Crystal, Case, Theory, Remark, Isotropic ⁷³Ge hyperfine coupling a [MHz], Axial ⁷³Ge hyperfine coupling b (A∥ = a + 2b) [MHz]
zinc blende Si0.5Ge0.5, "H(i), an ordered alloy, charge 0, spin 1/2, about C3v symmetry, nucleus: Ge with 4 Si at 2.38 to 2.41 Å and 1 H at 2.69 Å, 3.86 Å from the atom with the most spin, mean of 3 alike", HSE06, this charge is never the stable one; probably depends on the cell's size; sensitive to the k-mesh; the isotropic part lacks core polarization, -6.18, -1.61